Calculated properties

## MeOH adsorbed on α-cristobalite SiO2(101) with 4.9 OCH3 per nm², coverage 0.61 per nm², intact
r2SCAN+rVV10 results
remark: not checked against measurements; distant slab atoms move, so it may depend on the cell's size
adsorption energy (negative if bound): -0.50 eV